formula; space group; case; method; result
Ca2Cu4GaSi3; P-4m2; neutral vacant Cu site (site 3 of 3), 30-atom supercell, elemental reference states; PET-OMAD-S (machine-learned potential); energy of formation 0.9 eV
Ga6NP3As2; P1; -; DFT-r2SCAN; "a-axis length 3.802 Å; b-axis length 6.593 Å; cell length c 10.03 Å"
WPt9In2; P4/mmm; neutral Pt on the In site, 24-atom supercell, elemental reference states; MACE-MPA-0 (machine-learned potential); energy of formation 1.6 eV
delafossite LaCuO2; R-3m; Ti substituting for Cu, 1 in 8; r2SCAN+rVV10; "computed widest DOS gap near the Fermi level EF 0.640 eV; computed HOMO-LUMO gap 0.234 eV"